DFT results

Li8Au4Ga2AsP in Pm was studied in DFT-PBE (remark: doubtful: it includes the strain energy of another functional's geometry), where its energy of mixing from Li4Au2GaAs and Li4Au2GaP in the R3m structure equals 0.594 meV/atom.